{"formula": "cubic Al1 Li2 Pt1", "sg": "#216", "xc": "DFT-PBEsol", "density of states within about 0.2 eV of the Fermi level [states/eV per atom]": 0.339, "mean Fermi velocity [10⁵ m/s]": 8.609, "Drude plasma energy (mean over directions) [eV]": 7.390, "resistivity times mean free path, ρλ (mean over directions) [10⁻¹⁶ Ω m²]": 8.559}
{"formula": "hexagonal ordered Ba₀.₅Ca₀.₅As", "sg": "#187", "xc": "DFT-r2SCAN", "volume [Å³ per atom]": 31.6}
{"formula": "cubic Ca1 La2 O4", "sg": "#227", "xc": "MS0", "volume [Å³ per atom]": 18.6}
{"formula": "monoclinic Cs2 I4 In1 Li1", "sg": "#10", "xc": "DFT-r2SCAN", "density [g/cm³]": 4.019, "mean distance to the nearest neighbour [Å]": 3.389, "lattice constant a [Å]": 8.701, "lattice constant b [Å]": 5.050, "lattice constant c [Å]": 8.879, "β of the conventional cell [°]": 108.6}